Computed values

[SevenNet-0 (machine-learned potential)] NbRuO₄ (space group P2₁/c) (remark: without LO-TO splitting): ω_max(Γ) = 601 1/cm
[DFT-PBE] ordered RbCl₀.₅Br₀.₅ (space group P4/mmm), (001)-plane biaxial strain: +3%, cell clamped out of plane: nearest-neighbor distance averaged over all atoms = 3.604 Å, shortest center-to-vertex distance in the Cl coordination polyhedron = 3.586 Å, longest Cl–neighbour distance in the first coordination sphere = 3.586 Å